r²SCAN run on intermetallic Co4NiCu (space group P-6) finished: C13 = 116.5 GPa, C33 = 394.9 GPa, C44 = 79.29 GPa, largest local spin magnetic moment μ_spin = 1.967 μB, local orbital moment on the most magnetic species = 0.080 μB, Hill-averaged Poisson ratio = 0.347
PBEsol run on manganese monoboride (space group I41/amd) finished: C13 = 169.8 GPa, C33 = 580.5 GPa, C44 = 200.3 GPa, largest local spin magnetic moment μ_spin = 1.485 μB, Hill-averaged Poisson ratio = 0.222, aggregate compressional wave velocity VP = 8.628 km/s
PBEsol run on manganese palladium indium phosphide (Mn2Pd4InP) (space group R-3m) finished: C13 = 104.0 GPa, C33 = 250.1 GPa, C44 = 26.36 GPa, largest local spin magnetic moment μ_spin = 3.816 μB, Hill-averaged Poisson ratio = 0.390, aggregate compressional wave velocity VP = 4.590 km/s
PBEsol run on thallium lithium manganese hydride (Tl2LiMnH6) (space group P-3m1) finished: C13 = 11.74 GPa, C33 = 67.41 GPa, C44 = 6.43 GPa, largest local spin magnetic moment μ_spin = 2.054 μB, magnetocrystalline anisotropy energy E_MCA (positive favors an easy axis) = 0.016 meV per atom, MAE per unit volume (positive for easy-axis anisotropy) = 0.226 MJ/m³
r2SCAN+rVV10 run on lead bismuth sulfide (PbBi2S4) (space group R-3m) finished: C13 = 22.95 GPa, C33 = 42.39 GPa, C44 = 21.84 GPa, Hill-averaged Poisson ratio = 0.251
BLYP+D3(BJ) run on magnesium tin selenide (Mg2SnSe4) (space group I-42m) finished: C13 = 35.89 GPa, C33 = 53.73 GPa, C44 = 27.84 GPa, Hill-averaged Poisson ratio = 0.315, aggregate compressional wave velocity VP = 3.728 km/s, polycrystalline transverse sound velocity = 1.938 km/s
optPBE-vdW run on LaVSe4 (space group I41/a) finished: C13 = 41.46 GPa, C33 = 66.71 GPa, C44 = 14.53 GPa, Hill-averaged Poisson ratio = 0.387, aggregate compressional wave velocity VP = 3.682 km/s, polycrystalline transverse sound velocity = 1.579 km/s
PBEsol run on magnesium mercury zinc sulfide (MgHgZnS3) (space group P3m1) finished: C13 = 45.53 GPa, C33 = 112.4 GPa, C44 = 16.01 GPa, Hill-averaged Poisson ratio = 0.359, aggregate compressional wave velocity VP = 4.342 km/s, polycrystalline transverse sound velocity = 2.034 km/s